DFT results

Crystal & Space group & observed & Theory & Result \\
\hline
AlO$_3$Sc & #148 & AlO3Sc (perovskite, Pnma): density = 4.28 g/cm³ & r2SCAN & ρ 3.97 g/cm³; ΔE vs. competing phases 70 meV/atom; cohesive energy 6.74 eV atom⁻¹ \\
AsSe$_2$Te & #1 & - & r2SCAN & formation enthalpy -0.1 eV atom⁻¹ \\
BiCdClO$_2$ & #11 & - & r2SCAN & ε$_{elec}$ from r2SCAN 4.43 \\
CeIn$_4$Pd(150) slab & #63 & - & r2SCAN & E$_{surf}$ 0.9 J/m2 \\